We ran mBEEF on a neutral vacant F site (next to 2 Cu) in copper mercury fluoride CuHgF5 (P-1, No. 2) (28-atom cell) and found that its net spin moment of the cell is 1 μB and its largest spin moment on one atom is 1.089 μB.
We ran rev-vdW-DF2 on Au substituting for Hg in Ag2HgSnSSe3 (Cm) (1 in 4) (remark: doubtful: it includes the strain energy of another functional's geometry) and found that its substitution energy is 0.83 eV.
When a film, in (100) orientation, of beryllium zinc telluride BeZn2Te3 (about 8 Å thick ({110} on the underlying cubic axes), with Se for the outermost Te) is calculated with TASK, the theoretical smallest direct gap is 2.970 eV.
When a neutral Ga-on-Co antisite defect in BaCoGa4 intermetallic (Pmma, No. 51) (24-atom cell, from the pure elements) is calculated with DFT-HSE06 (remark: doubtful: it includes the strain energy of another functional's geometry), the formation energy is 0.07 eV.
When a neutral vacant Ba site in ordered BaPt3Sn0.5Ge0.5 (C2/m, No. 12) (30-atom cell, from the pure elements) is calculated with DFT-PBEsol, the formation energy is 4.54 eV.
We ran DFT-HSE06 on a film, in (101) orientation, of CoIn2 intermetallic (about 8 Å thick) and found that its theoretical band gap is 0.00 eV.
When the (110) surface of TaNi4Al5 intermetallic (P4/mmm, No. 123) (6.0 Å film) is calculated with PET-OMat-S (machine-learned potential), the surface energy is 1.69 J/m2.
We ran DFT-HSE06 on Al-site Hg (site 2 of 3) in La2PtCu3Al4 intermetallic (C222, No. 21) (1 in 12) and found that its substitution energy is 0.52 eV.
We ran DFT-PBEsol on Br-site Te in Cs2SnBr2Cl4 (I4/mmm, No. 139) (1 in 8) and found that its net spin moment of the cell is 1 μB and its largest spin moment on one atom is 0.414 μB.
When a neutral vanadium-on-Ti antisite defect (6-fold site) in titanium vanadium carbide Ti3VC2 (P63/mmc, No. 194) (48-atom cell) is calculated with DFT-r2SCAN (remark: doubtful: the cells may differ in a second way, such as a distortion that only some of them made, so their differences needn't come from the stated change), the largest shift of a host atom is 0.204 Å.
When the (11-20) surface of strontium ruthenium germanide SrRuGe3 (P63/mmc, No. 194) (12.3 Å film) is calculated with HSE12, the density of states within about 0.4 eV of the Fermi level is 0.294 states/eV per atom.
When Sr-site Bi in rock-salt SrO (1 in 16) is calculated with DFT (LDA) (remark: doubtful), the net spin moment of the cell is 0.000 μB and the largest spin moment on one atom is 0.000 μB.
We ran HSE06+D3(BJ) on a 2D form of aluminum selenide Al2Se3 (P3m1, No. 156) (1 layer) (remark: doubtful) and found that its ionization energy is 7.13 eV.
When the (100) surface of IrPt4Pd3 intermetallic (I4/mmm, No. 139) (9.7 Å film) is calculated with BEEF-vdW (remark: doubtful), the density of states within about 0.2 eV of the Fermi level is 1.726 states/eV per atom.
When Fe substituting for Rh in YbRh2Si2 (I4/mmm) (1 in 10) is calculated with DFT-PBEsol, the substitution energy is 1.07 eV.
We ran evGW0@r2SCAN on Mg2Sn2GeO8 (C2, No. 5) and found that its theoretical band gap is 5.18 eV.